Computed values

Compound & Symmetry & System & Theory & Remark & Result \\
\hline
OH- and H-passivated Si(100)-2×1 (one of each per dimer, OH lining one side of the row and H the other) & - & surface O atom (bonded to Si, and to Zr of the adsorbate; level with the adsorbate-free surface's top heavy atom) beside reacted Zr(NMe2)4 (turned into C8H25N4Zr (with H from the slab, on O)), coverage 0.85 per nm² & r²SCAN ΔSCF on r²SCAN+rVV10 geometries & its lab check passed, but had no case like this; other products may be lower & O 1s core-level binding energy (CLBE, from the surface's pre-adsorption vacuum level, aligned to one measured peak) 534.91 eV \\
gaseous SiPhCl2 & - & name: dichloro(phenyl)silicon & ωB97M-V//ωB97X-D3(BJ) & not checked against measurements & ionisation energy (vertical) 7.83 eV; adiabatic ionization potential 6.69 eV; EA_v 1.55 eV; adiabatic electron affinity 2.46 eV; negative-ion vertical detachment energy 3.26 eV \\
AlMe2Cl adsorbed on a free monolayer of MoS2, with one top S in 16 missing & - & coverage 0.72 per nm², intact & HSE06-D3//r²SCAN+rVV10 & not checked against measurements; counts from the monomer, though the vapour can be largely dimers & adsorption energy, defined as E(adsorbate/surface) − E(surface) − E(free adsorbate) -0.97 eV \\
bare Pt(111) surface relative to amorphous SiO2 with 4.1 OH nm⁻² & - & initial uptake of HfCl4 after the inhibitor acetic acid (100 Pa; a layer with a one-molecule gap in each cell wherever it stays), precursor at 10 Pa & transition-state theory on optB88-vdW//r²SCAN+rVV10 (no better than guessing on published processes) & r2SCAN+rVV10 missed its lab check on sticking probabilities; first steps on ideal surfaces, not a film's selectivity; one patch of a glass that a learned potential made; the slab has a lower form; this approach missed its lab check on selectivity; uptake on Pt(111) is rough; uptake on SiO2 may be too low & log10 of the uptake selectivity for Pt(111) over SiO2 (ratio of rates) at 150 °C -0.3 \\
amorphous mixed oxide of indium, gallium and zinc in the atomic proportions 2:2:1 & - & In atom (bonded to 5 O at 2.04 to 2.30 Å), defect-free, quenched sample 5 & r²SCAN with semicore states & such values missed their lab check, which had only other elements; a learned potential made the glass & QCC C_Q for In-115 -147 MHz \\
abstraction reaction TaF5 + SiCl3 → TaF4 + SiCl3F in the gas phase & - & - & ωB97X-D3(BJ) & - & Ta–F bond distance (reacting bond, first reactant) 1.85 Å; BO_Mayer(Ta–F) of the reacting bond in reactant 1 1.07; Hirshfeld charge of Ta in the first reactant 1.04 e \\
dissociation of Al(N(CH3)2)I2* into AlI2* and N(CH3)2* on Al-terminated Al3Ti(110) & - & - & RPBE//rev-vdW-DF2 & this method puts whole depositions too far uphill & ΔE of reaction with adsorbates at infinite separation 0.03 eV \\
Ag_4/β-Si3N4(0001) (bare surface) & - & unreacted with the surface & DFT (PBEsol) & the same calculation in r2SCAN+rVV10 missed its lab check; the surface is metastable, as it has a lower form & energy of the heaped or upright form less the flat-lying form -0.01 eV \\
hydrogenated amorphous silicon carbonitride (a-SiCN:H, 39 at.% H, Si36N22C28H54 cell) & - & one CO2 molecule, at one cell's lowest site, centred 2.13 Å from the nearest atom of the undisturbed glass, closest contact C to H 2.25 Å, at rest & r²SCAN+rVV10 & the glass is a bond-switching model; for the intact gas, which may also react with the glass & net AIM charge on the molecule -0.06 e; internuclear distance of the longest bond in the molecule 1.170 Å; greatest distance moved by any atom of the glass 1.79 Å; glass strain energy 0.05 eV \\
elementary step SiHCl3* + * → SiHCl2* + Cl* on Ru(0001) & - & - & harmonic transition-state theory on optB88-vdW//rev-vdW-DF2 & the same calculation in rev-vdW-DF2 missed its lab check on barriers; it probably has a faster way to split; the saddle is mainly another motion than the bond's breaking; further bonds break past the saddle & log10(k1/s⁻¹), forward step, T = 200 °C 10.0; log10(k1/s⁻¹), forward step, T = 300 °C 10.4; log10(k1/s⁻¹), forward step, T = 400 °C 10.8; lg(k_rev/s⁻¹) at 300 °C, site-normalised, unit coverages -12.1; log10 of the reaction probability per gas-surface collision at 300 °C -1.0 \\
the gas-phase ligand exchange NbF5 + Al(CH3)3 → Nb(CH3)F4 + Al(CH3)2F & - & - & r²SCAN-D4//ωB97X-D3(BJ) & not checked against measurements & reaction enthalpy ΔHr (298 K) -36.1 kJ mol⁻¹ \\
[Ni(NO2)(H2O)4]⁺(aq) & - & distorted octahedral, triplet, ligand bound by 2 O; ligand, in any protonation state: nitrite & B3LYP-D4/C-PCM with no outer waters & - & d(Ni–O_ligand) 2.136 Å; shortest bond distance between nickel and an aqua ligand 2.065 Å; longest Ni–O(aqua) distance 2.081 Å \\
Au3Cd & Pm-3m & (111) top surface, current in that plane and perpendicular to [10-1], single crystal with fully diffuse surfaces & r²SCAN + a Boltzmann size-effect model & not checked against measurements; its bulk resistivity comes from a calculation that missed its lab check & film resistivity ρ at t = 5 nm, T = 295 K 14.1 μΩ·cm; film resistivity ρ at t = 10 nm, T = 295 K 10.3 μΩ·cm; film resistivity ρ at t = 20 nm, T = 295 K 8.25 μΩ·cm \\
initially bare amorphous InGaZnO4, after adsorbing 6.0 HF per nm² & - & 1.16 nm² cell & RPBE//r²SCAN+rVV10 & a rebuilt layer, which a real surface needn't reach; one patch of a glass that a learned potential made & shift of the vacuum level from the unmodified surface, relative to the potential deep in the slab -0.77 eV \\
amorphous Al2SiO5 network & - & one Ar atom, at one cell's lowest site, centred 2.91 Å from the nearest atom of the undisturbed glass, closest contact Ar to O 3.00 Å & PBE0-D3(BJ) on r²SCAN+rVV10 geometries & not checked against measurements; a learned potential made the glass; bonds of the glass change & insertion energy (from the gas phase, negative when bound) -0.18 eV \\
reaction Al(N(CH3)2)2(EtCp)* → Al(N(CH3)2)2* + (EtCp)* on Al/Ni-terminated NiAl(110) & - & - & RPBE//rev-vdW-DF2 & an earlier saddle may be higher & transition-state energy relative to the adsorbed reactant 0.71 eV; ETS − E(gas-phase reactant) 0.39 eV \\